Computed values

According to r²SCAN, a (11-20)-oriented surface of Zr6AlO in R-3 (8.4 Å thick layer) has a mean nearest-neighbour (NN) spacing of 2.327 Å, a z_max − z_min of the slab's atomic positions of 7.348 Å and a shortest nearest-neighbor distance of 2.123 Å.

At the r²SCAN level, yttrium replacing strontium in Sr3FeN3 in P6_3/m (substituted fraction x = 1/12) shows a ΔE_sub of -0.96 eV.